Calculated properties

Q: What does DFT (PBEsol) give for a NbSiC2(10-10) slab [P6_3mc, no. 186] (13.9 Å thick layer)?
A: The surface energy σ is 1.58 J m⁻².

Task: estimate the PBE+U result for a CoNaRb2F6(110) slab [Fm-3m, no. 225] (6.1 Å thick layer).
Answer: maximum spin magnetic moment on a single atom 3.290 μ_B

Task: estimate the DFT (PBE) result for a NbGeCSi(11-20) slab [P3m1, no. 156] (3.7 Å thick layer).
Answer: surface energy σ 1.22 J m⁻²

Task: estimate the r2SCAN meta-GGA result for the (11-20) surface of InBP2 [R3m] (3.6 Å film).
Answer: E_vac − E_CBM 4.11 eV